At the DFT (r2SCAN) level, omega-Fe shows a density of states N(E) averaged over approximately EF ± 0.2 eV of 0.652 states/eV per atom, an average Fermi velocity of 4.561 10⁵ m/s, a spin polarization P close to the Fermi level of -59.76 % and a maximum atom-resolved spin moment of 2.961 μ_B. In the lab, Fe (fcc, Fm-3m) shows an ordered moment of 0.7 μB (for Fe, metastable fcc phase).